Calculated properties

DFT-r2SCAN run on LaPtAl (#57) finished: 5d orbital population per La atom (occupied states) = 2.2, lanthanum 5d band centre (filled states only, Fermi level at zero) = -2.39 eV, 4f orbital population per La atom (occupied states) = 0.2, lanthanum 4f band centre (filled states only, Fermi level at zero) = -2.14 eV, 5d orbital population per Pt atom (occupied states) = 8.9, platinum 5d band centre (filled states only, Fermi level at zero) = -3.84 eV
DFT-r2SCAN run on Bi2O2(SO4) (#15) finished: 2p orbital population per O atom (occupied states) = 4.9, centroid of the occupied O 2p PDOS (E_VBM = 0) = -3.21 eV
r2SCAN+rVV10 run on C2H6TeI2 (#15) finished: 2p orbital population per C atom (occupied states) = 3.5, 1s orbital population per H atom (occupied states) = 0.6, centroid of the occupied H 1s PDOS (E_VBM = 0) = -5.48 eV, 5s orbital population per Te atom (occupied states) = 1.8, centroid of the occupied Te 5s PDOS (E_VBM = 0) = -11.25 eV, 5p orbital population per Te atom (occupied states) = 3.2
r2SCAN+U run on PuTi2O6 (C2/m) finished: 2p orbital population per O atom (occupied states) = 4.8, centroid of the occupied O 2p PDOS (E_VBM = 0) = -3.07 eV
r2SCAN+rVV10 run on K2HgPt(CN)6·2H2O (#14) finished: 3p orbital population per K atom (occupied states) = 6.0, centroid of the occupied K 3p PDOS (E_VBM = 0) = -10.66 eV, 5d orbital population per Hg atom (occupied states) = 9.8, centroid of the occupied Hg 5d PDOS (E_VBM = 0) = -5.70 eV, 5d orbital population per Pt atom (occupied states) = 8.6, centroid of the occupied Pt 5d PDOS (E_VBM = 0) = -2.23 eV
DFT-r2SCAN run on Mn2Ru3Ga (#65) finished: 3d orbital population per Mn atom (occupied states) = 5.5, manganese 3d band centre (filled states only, Fermi level at zero) = -2.80 eV, 4d orbital population per Ru atom (occupied states) = 7.4, ruthenium 4d band centre (filled states only, Fermi level at zero) = -2.49 eV, 4s orbital population per Ga atom (occupied states) = 1.1, gallium 4s band centre (filled states only, Fermi level at zero) = -7.34 eV
r2SCAN+rVV10 run on Y5Ga2Sb2 (#64) finished: 4d orbital population per Y atom (occupied states) = 2.0, yttrium 4d band centre (filled states only, Fermi level at zero) = -2.19 eV, 4s orbital population per Ga atom (occupied states) = 1.1, gallium 4s band centre (filled states only, Fermi level at zero) = -6.32 eV, 4p orbital population per Ga atom (occupied states) = 2.6, gallium 4p band centre (filled states only, Fermi level at zero) = -1.68 eV
DFT-r2SCAN run on hexagonal Tb(OH)3 finished: 5d orbital population per Tb atom (occupied states) = 1.2, centroid of the occupied Tb 5d PDOS (E_VBM = 0) = -2.89 eV, 2p orbital population per O atom (occupied states) = 5.0, centroid of the occupied O 2p PDOS (E_VBM = 0) = -2.54 eV, 1s orbital population per H atom (occupied states) = 0.3, centroid of the occupied H 1s PDOS (E_VBM = 0) = -5.35 eV